Relaxed structures from a DFT study of the gas-phase insertion NbF5 + GeH2 → Nb(GeH2F)F4

They can include metastable forms and fragments. Learned potentials proposed many of the starting structures.

A free molecule (5 F, 1 Ge, 2 H and 1 Nb atoms, singlet), relaxed in ωB97X-D3(BJ):
9
pbc="F F F"
Nb 0.101 0.936 0.838
F 0.175 -0.615 1.897
F 1.818 1.447 1.25
F -1.478 1.518 1.578
F -0.028 2.003 -0.678
F -0.269 -0.467 -2.529
Ge -0.109 -1.045 -0.889
H -1.374 -1.871 -0.603
H 1.164 -1.907 -0.864

An intermediate (5 F, 1 Ge, 2 H and 1 Nb atoms, singlet), relaxed in ωB97X-D3(BJ):
9
pbc="F F F"
Nb 0.107 0.769 0.745
F -1.75 0.581 0.832
F 0.257 0.757 2.581
F -0.095 0.387 -1.434
F 0.158 2.488 0.077
F 1.918 0.357 0.531
Ge -0.141 -1.353 -0.715
H -1.481 -1.918 -1.206
H 1.027 -2.067 -1.411
